Computed values

Q: What does HSE06 ΔSCF give for a Ga atom (bonded to 3 N at 1.86 to 1.87 Å; 2.4 Å from the defect's centre; 3.4 Å into the Al0.25Ga0.75N from the interface at the N face (000-1) of GaN) at an N vacancy (charge +3; 4.1 Å into the Al0.25Ga0.75N from the interface at the N face (000-1) of GaN) in a stack of Al<sub>0.25</sub>Ga<sub>0.75</sub>N grown pseudomorphically on GaN(0001) (remark: atoms' shifts narrowly missed their lab check; one small model of the interface; the alloy is an ordered stand-in)?
A: The Ga 2p core-level shift (CLS) referenced to the same atom in the defect-free cell is 1.96 eV.

Task: estimate the r2SCAN ΔSCF result for a Ga atom (neighbours O at 1.90, 1.90, 1.95, 1.95 and 1.96 Å; nearest metal Ga at 2.97 Å; 3.22 Å from the defect) at interstitial H (charge +1; as a hydroxyl; nearest metals Ga at 2.5 Å, Ga at 2.5 Å, Ga at 2.7 Å, Ga at 2.9 Å and Ga at 3.1 Å) in amorphous Ga<sub>2</sub>O<sub>3</sub> (a-Ga<sub>2</sub>O<sub>3</sub>) (remark: not checked against measurements; a learned potential made the glass; without the cell's charged background, about 0.2 eV higher per unit of positive charge).
Answer: E<sub>B</sub>(Ga 2p) − ⟨E<sub>B</sub>(Ga 2p, defect-free film)⟩ 0.21 eV

Q: What does r2SCAN ΔSCF give for the Ga<sub>Si</sub>–H<sub>i</sub> center in 4H-silicon carbide (P6<sub>3</sub>mc) (4H polytype, charge 0, on the Si site with 4 C at 1.89 to 1.90 Å, atom: Ga with 1 H at 1.70 Å and 4 C at 1.92 to 2.45 Å, part of the defect) (remark: such values missed their lab check, which had only other elements)?
A: The Ga 2p XPS chemical shift vs. Ga on the Si site (q = -1) is 1.31 eV, the Ga 2p initial-state CLS vs. Ga_Si (q = -1) is 1.32 eV and the final-state component of the Ga 2p CLS (vs. Ga_Si with q = -1) is -0.01 eV.

Q: What does r2SCAN ΔSCF on HSE06 geometries give for a Ga atom (bonded to 4 O at 1.81 to 2.00 Å; 2.6 Å from the defect's centre; 4.6 Å into the amorphous InGaZnO4 from the interface) at a Ga vacancy with added 2 H (charge +1; 2.1 Å into the amorphous InGaZnO4 from the interface) in a stack of amorphous InGaZnO<sub>4</sub> with an amorphous SiO<sub>2</sub> overlayer (remark: atoms' shifts narrowly missed their lab check; one small model of the interface; includes a wider rearrangement of the stack; an unsure alignment; atoms move off their sites)?
A: The Ga 2p core-level shift with respect to the mean binding energy in the interior of a-InGaZnO<sub>4</sub> without the defect is 0.92 eV.

Task: estimate the HSE06 ΔSCF on r2SCAN geometries result for a Ga atom (with a share of the trapped electrons; neighbours O at 1.87, 1.94 and 1.99 Å; nearest metal Ga at 2.57 Å; 1.54 Å from the defect) at an O vacancy (charge 0; the missing O was bonded to 1 In and 2 Ga; nearest metals Ga at 1.4 Å, Ga at 1.5 Å, In at 3.3 Å, In at 3.4 Å and Ga at 3.5 Å) in non-crystalline In–Ga–Zn oxide with [In]:[Ga]:[Zn] = 1:2:1 (remark: not checked against measurements; a learned potential made the glass; includes a lasting rearrangement of the glass).
Answer: E<sub>B</sub>(Ga 2p) − ⟨E<sub>B</sub>(Ga 2p, defect-free film)⟩ -0.34 eV

Q: What does r2SCAN ΔSCF give for a Ga atom (neighbours O at 1.77, 1.82 and 1.88 Å; H at 1.60 Å; nearest metal Zn at 2.93 Å; 1.59 Å from the defect) at an O vacancy holding one H (charge +1; as H on metal; the missing O was bonded to 2 Ga and 1 Zn; nearest metals Ga at 1.6 Å, Ga at 2.0 Å, Zn at 2.5 Å, Zn at 3.1 Å and Zn at 3.3 Å) in a-Ga-Zn-O (cation ratio Ga:Zn = 1:1) (remark: not checked against measurements; a learned potential made the glass; without the cell's charged background, about 0.2 eV higher per unit of positive charge)?
A: The E<sub>B</sub>(Ga 2p) − ⟨E<sub>B</sub>(Ga 2p, defect-free film)⟩ is 0.25 eV.

Task: estimate the LAK ΔSCF on r2SCAN geometries result for a Ga atom (neighbours O at 1.89, 1.93, 2.02 and 2.06 Å; H at 1.60 Å; nearest metal In at 3.05 Å; 1.6 Å from the defect) at an O vacancy holding one H (charge +1; as H on metal; the missing O was bonded to 2 Ga; nearest metals Ga at 1.8 Å, Ga at 2.4 Å, Zn at 2.7 Å, Ga at 2.9 Å and Zn at 3.0 Å) in non-crystalline In–Ga–Zn oxide with [In]:[Ga]:[Zn] = 1:4:1 (remark: not checked against measurements; a learned potential made the glass; without the cell's charged background, about 0.2 eV higher per unit of positive charge).
Answer: E<sub>B</sub>(Ga 2p) − ⟨E<sub>B</sub>(Ga 2p, defect-free film)⟩ 0.01 eV